Compound	Space group	System	Functional	Remark	Result
Ti2Mo2S5Te3	P3m1, trigonal	+0.75% uniaxial strain along [1-100]	HSE06+D3(BJ)	-	cell volume per atom 19.7 Å3/atom
lead disulfide	I4/mcm, tetragonal	-	LDA	-	max. Γ phonon freq. (computed cell) 484.3 cm^-1
Rb2TlPO4	I-42m, tetragonal	-	HSE06	-	density ρ 4.883 g/cm3; mean nearest-neighbor separation 2.025 Å; length of lattice vector a 6.758 Å; c lattice constant 7.004 Å; mean distance between the rubidium site and the 4 closest atoms 2.775 Å
In2Ga2Al3N7	R3m, rhombohedral	-	r²SCAN	without LO-TO splitting	highest-frequency Γ mode without LO–TO splitting 844 cm^-1
RuPt	P4/mmm, tetragonal	-	HISS	-	computed bandgap energy 0.00 eV
HfIn2Sn	I-4m2, tetragonal	-	r²SCAN+SOC	-	heat of formation -0.11 eV atom⁻¹
LiZn2GaS4	I-42m, tetragonal	-	r²SCAN	-	CBM effective mass 0.25 mₑ
Cs2HgPbSe4	I-4	-	SOGGA11	-	incompressibility 14 GPa
Li2BaBiP	I4mm, tetragonal	-	PBEsol	-	lowest zone-center optical phonon frequency (negative if imaginary) 44.43 cm^-1
NaFePb2O6	R3	-	rev-vdW-DF2+U	-	average DOS within approximately ±0.2 eV of the Fermi level 0.203 states/eV per atom; spin polarization ratio near the Fermi energy 69.58 %; maximum site-projected spin moment 3.301 Bohr magnetons
Co3CuAl2	P4mm, tetragonal	-	optB88-vdW	-	cell volume per atom 11.7 Å3/atom
BaRh2B2	I4/mmm, tetragonal	-	r²SCAN	-	heat of formation -0.58 eV atom⁻¹